Simulation summary

cubic AlN (space group No. 216), laterally shifted antiphase boundary on (110), sheared in-plane away from the ideal structure, repeat length 30 Å by TASK on r2SCAN geometries (remark: not checked against measurements; a shift away from the gap comes only from the repetition) → computed band gap narrowing 0.133 eV, valence band edge relative to the perfect crystal's 0.211 eV, conduction band edge relative to the perfect crystal's 0.077 eV
gaseous GeMe2(OMe)⁺, singlet, cation of: methoxodimethylgermanium by ωB97X-D3(BJ) → Ge-C distance (center to ligand) 1.908 Å, Ge-O distance 1.705 Å, C-Ge-C angle 130 degrees, smallest C-Ge-O angle 112 degrees, largest C-Ge-O angle 118 degrees
amorphous oxide with a metal composition of In:Ga:Zn = 1:1:4, In atom (neighbours O at 2.09, 2.12, 2.17, 2.19, 2.35 and 2.46 Å; nearest metal Zn at 2.97 Å; 3.96 Å from the defect) at interstitial H (charge +1; as a hydroxyl; nearest metals Zn at 2.4 Å, Ga at 2.5 Å, Zn at 2.7 Å, Zn at 2.7 Å and Zn at 2.7 Å) by r2SCAN ΔSCF (remark: not checked against measurements; a learned potential made the glass; includes a lasting rearrangement of the glass; without the cell's charged background, about 0.2 eV higher per unit of positive charge) → core-level In 3d binding-energy shift (relative to its element's mean in the defect-free film) 0.17 eV
one Sn atom on free-standing monolayer 1H-MoSe2 with two neighbouring empty Se columns, where it lands, in a periodic sheet of 77 atoms by r2SCAN+rVV10 → highest filled level relative to the vacuum (on the atom's side) -5.38 eV, lowest empty level relative to the vacuum (on the atom's side) -4.65 eV
single Mo adatom on Co(0001) with 0.25 ML Ag substituted into the top layer by r2SCAN+rVV10 (remark: not checked against measurements; functionals disagree on its spin; the added element's arrangement is assumed) → hopping diffusion barrier in the easiest direction 0.733 eV, barrier for exchange with a surface atom 0.943 eV
the reaction MoO2(NH2)* → MoO(NH2)* + O* on Mo/N-terminated β-Mo2N(001) by rev-vdW-DF2 (remark: this method puts whole depositions too far uphill) → reaction energy (each species adsorbed separately) 0.31 eV
low-density a-InGaZnO4 (ρ = 4.75 g/cm³), O vacancy holding one H (charge 0; as H on metal; the missing O was bonded to 2 Ga and 1 Zn; nearest metals Zn at 1.7 Å, Ga at 1.7 Å, Ga at 2.7 Å, Ga at 3.6 Å and In at 3.8 Å) by LAK on r2SCAN geometries (remark: not checked against measurements; a learned potential made the glass; it may ionize in a larger cell; this form is never the stable one in HSE06) → standard deviation of the whole ESR pattern from In, Ga and H hyperfine splittings 88.7 mT, standard deviation of the whole ESR pattern from In, Ga and H hyperfine splittings (without the nucleus that adds most) 43.3 mT, participation ratio of the spin (as a share of a cell of about 170 atoms) 0.046
dissociation of adsorbed N2H4 into adsorbed NH2NH and H on NH-precovered Ru(0001) (5.9 NH per nm²), supercell area of 1.02 nm² by r2SCAN+rVV10//rev-vdW-DF2 (remark: the same calculation in rev-vdW-DF2 missed its lab check on clean surfaces' barriers; any barrier to entering the layer is left out) → energy of the transition state relative to the gas-phase reactant -0.64 eV
unsupported (011) nanosheet comprising 8 cationic layers of orthorhombic Pca21-HfO2, c-axis polarization, per 37 Å² cell: 2 extra F⁻ on the positive side, 2 F in place of O on the negative side by one-shot HSE06 on r2SCAN+rVV10 orbitals and geometries (remark: not checked against measurements; includes the effect of the field from its faces' net charge; it may have no barrier to the lower form; rough, as the bare film leaves this phase; only metastable) → energy change from the bare film (per pair of charges put on the faces, taking up HF and giving off H2O, negative if favorable) -1.310 eV
glassy Si2N2O, reaction Si-N + NH3 → Si-NH2 + H-N of one molecule with one Si-N bond, attack on Si bonded to 2 O and 2 N, at one 1.76 Å bond chosen for a low-energy TS, the leaving N linking 3 Si with angles of 116° and 130° to that bond by PBE0-D3(BJ) on r2SCAN+rVV10 geometries (remark: a learned potential made the glass) → computed gap of the cell at Γ (before the molecule comes) 5.38 eV, computed gap of the cell at Γ (with the molecule beside it, before it reacts) 5.08 eV, computed gap of the cell at Γ (at the transition state) 4.69 eV, computed gap of the cell at Γ (in the product) 5.29 eV
isolated neutral Li–Ar atom pair, lowest state found, head-on (180° c.m. scattering), c.m. energies by scalar-relativistic PBE0 (remark: not checked against measurements) → distance of closest approach (at 1000 eV) 0.2376 Å, distance of closest approach (at 3000 eV) 0.1243 Å
α-cristobalite SiO2(101) surface with 4.9 single silanol groups per nm², N atom (in C6H17HfN2; bonded to 2 C and Hf; one of 2 alike) of the adsorbed product of the step O-Hf(NEtMe)3* + H2 → O-HfH(NEtMe)2* + HNEtMe (earlier: Hf(NEtMe)4 binds at O-H and loses NEtMe as HNEtMe), θ = 0.61 nm⁻² by r2SCAN ΔSCF on r2SCAN+rVV10 geometries (remark: not checked against measurements; the product may have lower forms) → core-level N 1s binding-energy shift (relative to N bonded to 2 C and Hf in gaseous Hf(NEtMe)4) 0.05 eV, initial-state part of the N 1s shift (relative to N bonded to 2 C and Hf in gaseous Hf(NEtMe)4) 0.54 eV, final-state (screening) part of the N 1s shift (relative to N bonded to 2 C and Hf in gaseous Hf(NEtMe)4) -0.49 eV
zinc-blende GaAs, Pd substituting for Ga by r²SCAN (remark: the spin is unsure; a lower state may be missing) → unpaired electrons (charge 0) 1
Si(100)-(2×1):H,NH2 with one of each on every dimer and all NH2 along the same edge of the row, surface N atom (bonded to 2 H and Si, and to Mo of the adsorbate; 0.1 Å below the adsorbate-free surface's top heavy atom; N-Si 1.77 Å, N-adsorbate Mo 2.59 Å) beside intact adsorbed MoO2Cl2, θ = 0.85 nm⁻² by r2SCAN on r2SCAN+rVV10 geometries (remark: at best metastable, as a reacted form is lower) → Bader charge of N (ground state) -1.61 e, Bader charge of N (with the core hole, counting its charge) -1.45 e
gaseous WOCl by PBE0-D3(BJ) → W-Cl distance (centre to ligand) 2.291 Å, W-O distance (centre to ligand) 1.682 Å, intrinsic atomic orbital charge on the central W 0.99 e, Bader charge on the central W 1.51 e
SiCl4 on fluorinated α-Al2O3(1-102) with 8.2 nm⁻² terminal F and 8.2 nm⁻² bridging F, coverage 0.82 per nm², reacted: split into SiCl3 (on F) and Cl (on Al), 1 Si-Cl bond opened by rev-vdW-DF2//r2SCAN+rVV10 (remark: not checked against measurements; the surface is metastable, as it has a lower form; other products may be lower) → reactive adsorption energy from the gas (negative if exothermic) -1.59 eV
reaction 25 NiSi(s) + Ni(acac)2(g) → 13 Ni2Si(s) + 2 SiO2(s) + 10 SiC(s) + 7 H2(g), acac: acetylacetonate by RPBE//rev-vdW-DF2 (remark: this method missed its lab check, putting depositions too far uphill) → electronic reaction energy -6.59 eV, reaction free energy with each gas at 1 bar (200 °C) -10.59 eV, reaction free energy with each gas at 1 bar (300 °C) -11.13 eV, reaction free energy with each gas at 1 bar (400 °C) -11.65 eV
gas-phase dissociative ionization e⁻ + Ti(SMe)4 → Ti(SMe)3 + SMe⁺ + 2 e⁻ by PBE0-D3(BJ)//ωB97X-D3(BJ) (remark: not checked against measurements) → thermochemical threshold energy at 0 K 12.05 eV
hafnium-alloyed rutile TiO2 containing 5 Hf in place of Ti per 8 formula units, one quasi-random arrangement, cell and ions relaxed, Imm2, parent rutile cell axes chosen with a ≤ b by DFT-LDA (remark: the same calculation in PBEsol on the r2SCAN+rVV10 structure missed its lab check) → optical permittivity along a 5.38, optical permittivity along b 5.38, optical permittivity along c 6.23
amorphous oxide with a metal composition of In:Ga:Zn = 2:2:1, O atom (bonded to 2 In and 1 Zn; to 3 In and 1 Zn without the defect; 2.08 Å from the defect) at interstitial H (charge -1; as a hydroxyl; nearest metals Ga at 2.4 Å, In at 2.4 Å, Zn at 2.5 Å, Zn at 2.7 Å and In at 3.1 Å) by HSE06 on r2SCAN geometries (remark: such values missed their lab check; a learned potential made the glass; metals trap two of the electrons, and in HSE06 such forms are almost never as stable as charge +1; includes a lasting rearrangement of the glass) → quadrupole coupling C_Q of ¹⁷O 4.17 MHz
OH-terminated amorphous TiO2 (4.1 OH nm⁻²), reaction C5H13O3Si* + H2 → C5H14O3Si + H* at a full inhibitor layer of trimethoxy(propyl)silane (bound by Si(nPr)(OMe)3 + H* → SiC5H13O2* + CH4O; 2.0 per nm²), surface cell area 1.46 nm² by r2SCAN+rVV10 (remark: this method missed its lab check on layers' densities and losses; one patch of a glass that a learned potential made) → activation barrier (from the adsorbed state) 1.90 eV, transition-state energy (relative to the separated reactants) 1.79 eV, reaction energy (from the separated reactants to the adsorbed products) 1.61 eV, reaction energy (from the separated reactants to the separated products) 2.79 eV, desorption energy of the gaseous product 1.18 eV
additional molybdenum atom in the amorphous W2C matrix, relaxation started from the biggest holes in the network, averaged over sites by r²SCAN (remark: a learned potential made the glass) → Bader charge of Mo (at rest) 0.71 e, Bader volume of Mo (at rest) 13.5 Å³, magnetic moment of Mo (at rest) 0.0 μB, distance from Mo to its nearest atom (at rest) 2.08 Å
hexagonal SnLuLi (space group No. 186), geometry optimized at the r²SCAN level by r2SCAN + SOC → ballistic conductance per area (across the (0001) plane) 0.122 ×10¹⁵ S/m², ballistic conductance per area (across the (10-10) plane) 0.145 ×10¹⁵ S/m², ballistic conductance per area (across the (11-20) plane) 0.147 ×10¹⁵ S/m², ballistic conductance per area (across the (10-11) plane) 0.136 ×10¹⁵ S/m²
bare Mo(110) versus amorphous Al2O3 with 7.2 F per nm², initial uptake of MoF6 with no inhibitor, precursor at 10 Pa by transition-state theory on r2SCAN+rVV10 (no better than guessing on published processes) (remark: this method missed its lab check on sticking probabilities; first steps on ideal surfaces, not a film's selectivity; one patch of a glass that a learned potential made; the slab has a lower form; this approach missed its lab check on selectivity; uptake on Mo(110) may be too high; uptake on fluorinated Al2O3 is rough) → log10 of the uptake rate on Mo(110) over that on fluorinated Al2O3 (250 °C) 0.0